Calculated properties

HSE06 hybrid DFT run on InGaZnO4 (P2/m), interstitial Ga, with its cations ordered, net spin 1 μB at charge +2 and 0 μB at charge +1, in a metastable form at charge +2 (remark: one charge is never the lowest (negative U); the same atoms are lower as another defect; such barriers missed their lab check, and real ones can be far lower) finished: electron capture barrier E_b (classical, CCD, initial charge state q = +2) = 0.01 eV, Marcus-theory energy barrier to electron capture, initial charge +2 = 0.02 eV, hole capture barrier E_b (classical, CCD, initial charge state q = +1) = 0.73 eV, Marcus barrier height for hole trapping at the defect with charge +1 = 1.03 eV
RPBE on rescaled r²SCAN geometries run on Mo (Im-3m), freestanding 0.73 nm thick membrane with (111) surface orientation, made, 8 atomic layers thick, top surface covered by an ordered chlorine overlayer at 5.8 atoms nm⁻² (remark: this method missed its lab check on elements' work functions) finished: mean work function φ (upper and lower surfaces) = 4.12 eV
scalar-relativistic CCSD(T) run on isolated neutral Sc–Ti atom pair, different orbitals for different spins, lowest state found (remark: unlike r2SCAN's) finished: net number of unpaired spins at a separation of 1.2 Å = 1
RPBE run on dangling bond of O3≡Si• type near the Si(110)/SiO2 interface, 4.3 Å into the amorphous SiO2 from interface 2, total charge 0, reaction: Si• + H2 → Si-H + H (remark: one path at one site in one model; the products have a lower arrangement; the same calculation in HSE06 missed its lab check) finished: energy of the reaction-path end point relative to the neutral dangling bond and H2 at infinite separation = 0.93 eV
r2SCAN meta-GGA run on IrAl (Pm-3m), Cl on Al's site finished: point-defect relaxation volume from a 216-site supercell calculation = 7.0 Å³, distance from the point-defect atom to the closest iridium atom = 2.73 Å, Bader net charge of the chlorine atom forming the defect = -0.51 e
r²SCAN+rVV10 with PBEsol's Born charges and ε∞ run on perovskite BaTiO3 with 1 Sn for Ti in 8 formula units, stress-free, space group R3m, pseudocubic axes a ≤ b ≤ c, single domain at 0 K and fixed strain (remark: this method missed its lab check; the cell is polar, so this may be a frozen ferroelectric's response) finished: lowest principal static k-value = 27.4, second-largest eigenvalue of the total (electronic + ionic) dielectric tensor = 45.1, largest principal component of the total (electronic + ionic) static dielectric tensor = 45.1
r²SCAN+rVV10 run on Hf(NEtMe)4 adsorbed on α-cristobalite SiO2(101) with 4.9 Si-CH3 per nm², coverage 0.61 × 10¹⁴ cm⁻², molecular state finished: distortion energy of the surface on adsorption = 0.03 eV, deformation energy of the adsorbate = 0.05 eV, interaction energy between the deformed adsorbate and the deformed surface = -0.72 eV, nonlocal dispersion contribution to the adsorption energy = -0.58 eV
r²SCAN on r²SCAN+rVV10 geometries run on adsorbate-free Ru(0001), C atom (in C12H13Ru; bonded to 2 H and 2 C; one of 2 alike) of reacted (benzene)(1,3-cyclohexadiene)ruthenium (split into C12H13Ru (on Ru) and H (on Ru)), adsorbed at a surface density of 0.99 × 10¹⁴ per cm² (remark: other products may be lower) finished: net Bader charge of the carbon atom in the ground state = 0.03 e, highest minus lowest initial-state C 1s core-level shift (CLS) among like atoms = 0.20 eV
r²SCAN on r²SCAN+rVV10 geometries run on vacuum-separated Hf0.5Zr0.5O2 (001) slab containing 8 cation planes and constructed from the non-centrosymmetric orthorhombic structure (space group Pca2_1), polar c axis, alternating Hf and Zr planes, 2 O per 26 Å² cell on each surface replaced by 2 F apiece, surfaces labeled by the as-cut polarization (remark: not checked against measurements; the film left that phase as it relaxed, and what it became depends on the search) finished: surface excess energy per unit area, averaged over the top and bottom surfaces and referenced to the crystal and free HF and H2O at 0 K = -1.615 J/m², E_rel w.r.t. bulk monoclinic P21/c, HF(g) and H2O(g) at 0 K = -277.9 meV per cation, vacuum-level shift on going from the negatively to the positively polarised face = 0.00 eV
RPBE run on W at the Σ11 (113)[1-10] STGB in fcc Cu, boundary loaded with 1.18 solute atoms per nm² (remark: the same calculation in r2SCAN missed its lab check) finished: ΔE_seg of the lowest-energy segregation site vs. the most stable bulk Cu site (negative = favourable) = -0.12 eV
PBEsol ΔSCF on r²SCAN+rVV10 geometries run on clean Si(100)-p(2×2) with buckled dimers, Cl atom (bonded to Si of the surface) of reacted Si2Cl6 (split into Cl5Si2 (on Si) and Cl (on Si)), adsorbed at a surface density of 0.85 × 10¹⁴ per cm² (remark: not checked against measurements; other products may be lower) finished: Cl 2p3/2 core-electron binding energy shift (ΔCEBE) relative to Cl bound to Si in an isolated Si2Cl6 molecule = -2.47 eV
PBEsol ΔSCF on r²SCAN+rVV10 geometries run on bare (001) surface of monoclinic HfO2, Cl atom (bonded to 2 Hf of the surface) of reacted TiCl4 (split into Cl3Ti (on Hf and O) and Cl (on Hf)), adsorbed at a surface density of 0.95 × 10¹⁴ per cm² (remark: not checked against measurements; the surface is metastable, as it has a lower form; other products may be lower) finished: Cl 2p3/2 core-electron binding energy shift (ΔCEBE) relative to Cl bound to Ti in an isolated TiCl4 molecule = -2.24 eV
r²SCAN+rVV10//PBE0-D3(BJ) run on gas-phase reaction AlCl2F → AlClF + Cl (remark: not checked against measurements) finished: enthalpy of reaction at 298 K = 476.5 kJ/mol
r²SCAN ΔSCF run on alpha-Al2O3, Ir_Al, charge 0, atom: O with 3 Al at 1.84 to 2.02 Å and 1 Ir at 2.04 Å, 2.0 Å from the defect (remark: such values missed their lab check) finished: O 1s XPS chemical shift relative to the defect-free host = 0.18 eV, initial-state contribution to the O 1s core-level shift relative to the perfect crystal = 0.61 eV, ΔE_B(O 1s) due to final-state effects (vs. the pristine host) = -0.43 eV
r²SCAN+rVV10 run on vacuum-separated ZrO2 (111) slab containing 5 cation planes and constructed from the non-centrosymmetric orthorhombic structure (space group Pca2_1), polar axis along c, 1 HCl adsorbed on each surface per 46 Å² cell (remark: not checked against measurements; it may have no barrier to the lower form; only metastable) finished: bulk-normalized polar displacement at the slab center (component along the bulk polarization) = 70 %, in-plane polar displacement of cations relative to anions at the film centre (magnitude) = 0.203 Å, relative cation–anion displacement at the centre of the film (positive for cations shifted towards the positive surface) = 0.064 Å
GGA-PBEsol run on wurtzite-structure AlN with 33.3% of its cation sites occupied by Gd, film orientation (0001), 0% biaxial strain, single quasi-random Al32Gd16N48 supercell, lowest unconstrained path located for switching 48 formula units (remark: not checked against measurements) finished: energy barrier for polarization reversal = 26.9 meV per formula unit
r²SCAN+rVV10 run on SiBCN glass (H atomic fraction 8%, model stoichiometry Si28B24N54C8H10), one CO2 molecule, at rest in the deepest energy well of a single cell, centered 3.12 Å from the closest atom of the undisturbed matrix, with a closest contact of 2.53 Å between O and H (remark: the glass is a bond-switching model; for the intact gas, which may also react with the glass) finished: ω_harm of the guest (highest mode, fixed host) = 2400 cm-1, 2nd highest harmonic frequency of the guest (host atoms fixed) = 1350 cm-1, harmonic vibrational frequency of the guest's 3rd highest mode with the glass atoms frozen = 630 cm-1, 4th highest harmonic vibrational wavenumber of the guest in the rigid glass = 620 cm-1, 5th highest harmonic vibrational wavenumber of the guest in the rigid glass = 120 cm-1, 6th highest harmonic vibrational wavenumber of the guest in the rigid glass = 100 cm-1
transition-state theory with Eckart tunneling on ωB97M-V//ωB97X-D3(BJ) run on gas-phase protolysis Pt(MeCp)(CH3)3 + HCl → Pt(CH3)3Cl + MeCpH, MeCpH: 1-methylcyclopentadiene (remark: this method missed its lab check on rates; a lower saddle may exist) finished: log10 of the high-pressure-limit rate constant (cm³ molecule⁻¹ s⁻¹) at 100 °C = -24.4, log10 of the high-pressure-limit rate constant (cm³ molecule⁻¹ s⁻¹) at 200 °C = -22.1, log10 of the high-pressure-limit rate constant (cm³ molecule⁻¹ s⁻¹) at 300 °C = -20.5, log10 of the high-pressure-limit rate constant (cm³ molecule⁻¹ s⁻¹) at 400 °C = -19.4
harmonic transition-state theory on rev-vdW-DF2 run on H–O bond scission of OH* to H* + O* over the Si termination of TaSi2(10-12) (remark: this method missed its lab check on barriers) finished: log10 k_fwd (s⁻¹) at 200 °C = 6.6, log10 k_fwd (s⁻¹) at 300 °C = 7.7, log10 k_fwd (s⁻¹) at 400 °C = 8.5
PBEsol + Landauer transport run on Σ51 (551)[1-10] symmetric tilt grain boundary in CsCl-type RhAl (remark: the same calculation in r2SCAN missed its lab check on pure metals' clean boundaries) finished: areal resistance = 2.74 fΩ m², mean electron reflection probability = 53.7 %, G/A (Landauer) = 0.1963 ×10¹⁵ S/m²
HSE06 on r²SCAN geometries run on tantalum-doped In2O3 (Ia-3) with [Ta_In] = 1.9×10²¹ cm⁻³ (6.25% of that sublattice), ordered neutral dopants, site CN = 6 (O neighbors), undoped-host lattice (r2SCAN), site sym. 2, w/o SOC (remark: not checked against measurements; another form is close in energy, and other methods may prefer it) finished: calculated ⟨E⟩ − E_v of the impurity band in the bandgap = 0.06 eV, calculated lower edge of the in-gap impurity band relative to the VBM = -0.04 eV, calculated upper edge of the in-gap impurity band relative to the VBM = 0.13 eV, filling factor of the impurity band within the energy gap = 100 %, projection of the in-gap impurity band onto the Ta atom = 0.0 %, fraction of the in-gap impurity band localized on the nearest neighbors of Ta = 5 %
PBE0-D3(BJ)/SMD//B3LYP-D4 run on the aqueous oxidation of the Si-Si bond of SiH2(OH)-SiH(SiH3)2 (a cluster model of silicon) by H2O2, 3 further explicit waters, etchant at 1 mol/L, multistep oxidation (remark: this method missed its lab check; the change with temperature is unreliable) finished: log10 of the Eyring rate constant per bond (s⁻¹) at 80 °C and 1 M etchant = 0.2
rev-vdW-DF2 run on solid Er(iPr-guan)3, molecular crystal, space group P-1, Z = 2 in the primitive cell (remark: this method missed its lab check on differences between like compounds; this functional's sublimation energies depend on the pseudopotentials) finished: E_sub (no ZPE or thermal corrections) = 150.8 kJ/mol, Δ_subH at 298 K (approximated by static Δ_subE − 2RT) = 145.9 kJ/mol, ΔE (crystal → unrelaxed gas-phase molecules) = 160.5 kJ/mol, intramolecular energy change on going from the crystal conformation to the relaxed gas-phase conformation = -9.6 kJ/mol
r²SCAN+rVV10 run on a free-standing (-201) film of 6 cation layers cut from β (C2/m) Ga2O3, indexed on a 12.2 × 3.0 × 5.8 Å cell, 2×1 cell, with 2 H2O taken up on each face per 45 Å² cell (remark: not checked against measurements) finished: cation Bader charge averaged over cation layer 1 on both sides (layer 1 = outermost) = 1.95 e, cation Bader charge averaged over cation layer 2 on both sides (layer 1 = outermost) = 1.96 e, cation Bader charge averaged over cation layer 3 on both sides (layer 1 = outermost) = 1.95 e